Calculated properties

When Ge on Si's site next to interstitial O in alpha-quartz SiO2 [P3221] (charge 0) is calculated with r2SCAN (remark: such values missed their lab check), the defect-induced change in the 1s binding energy of one oxygen atom 1.0 Å from the center of the defect (initial-state model, relative to the perfect crystal) is 1.68 eV, the defect-induced change in the 1s binding energy of one oxygen atom 1.3 Å from the center of the defect (initial-state model, relative to the perfect crystal) is 1.39 eV, the defect-induced change in the 1s binding energy of one oxygen atom 2.1 Å from the center of the defect (initial-state model, relative to the perfect crystal) is 0.37 eV, the defect-induced change in the 1s binding energy of one oxygen atom 2.2 Å from the center of the defect (initial-state model, relative to the perfect crystal) is 0.29 eV, the defect-induced change in the 2p binding energy of one silicon atom 2.5 Å from the center of the defect (initial-state model, relative to the perfect crystal) is -0.05 eV and the defect-induced change in the 1s binding energy of one oxygen atom 2.8 Å from the center of the defect (initial-state model, relative to the perfect crystal) is 0.28 eV.
When an O atom (bonded to 1 Ga and 3 Zn; 3.64 Å from the defect) at an O vacancy holding two H (charge +2; as one H on metal and a hydroxyl; the missing O was bonded to 1 Ga and 2 Zn; nearest metals Ga at 2.1 Å, Zn at 2.2 Å, Zn at 2.5 Å, Zn at 3.3 Å and Ga at 3.9 Å) in amorphous InGaZnO4 of low density (5.53 g/cm³) is calculated with LAK on r2SCAN geometries (remark: such values missed their lab check; a learned potential made the glass), the oxygen-17 quadrupolar coupling C_Q is 1.84 MHz.